Calculated properties

Cu substituting for Si at the coincidence interface of tetragonal WSi2(110) with Ta-terminated WC-type TaN(0001), one solute atom per 0.71 nm², matched at 4:9 surface cells, rotated by 0.2°, TaN strained by 3.1% and 2.3%
functional: DFT-r2SCAN
remark: not checked against measurements; an idealized interface, with no sites tried inside the TaN
min E_seg vs. substitutional solute in bulk WSi2 (E_seg < 0: segregation favored): -0.64 eV

Mg substitution for W at the (112)[1-10] symmetric tilt GB in C11b-type WSi2, substitutional at the most compressed W site, one solute per 0.82 nm²
functional: DFT-r2SCAN
remark: not checked against measurements
solute binding energy relative to a substitutional site in bulk WSi2, negative if bound: -0.25 eV

Sb substituting for Si at the coincidence interface of tetragonal WSi2(110) with N-terminated TiN(111), 1 solute per 0.71 nm², 4:9 surface unit cell match, twist angle 0.2°, TiN strain 1.2% and 0.4%
functional: DFT-r2SCAN
remark: not checked against measurements; an idealized interface, with no sites tried inside the TiN
min E_seg vs. substitutional solute in bulk WSi2 (E_seg < 0: segregation favored): -1.79 eV